Calculated properties

compound & system & method & remark & initial-state O 1s binding-energy shift (relative to its element's mean in the defect-free film) [eV] & initial-state O 1s binding-energy shift (relative to the same atom without the defect) [eV] \\
\hline
amorphous InGaZnO4 of low density (5.24 g/cm³) & O atom (bonded to 1 In and 3 Zn; 3.56 Å from the defect) at an O vacancy (charge +2; the missing O was bonded to 1 In, 1 Ga and 1 Zn; nearest metals In at 2.3 Å, Zn at 2.4 Å, Ga at 2.8 Å, In at 3.1 Å and Ga at 3.4 Å) & r2SCAN & not checked against measurements; a learned potential made the glass; without the cell's charged background, about 0.2 eV higher per unit of positive charge; with the core hole its sign may differ & 0.52 & 0.29 \\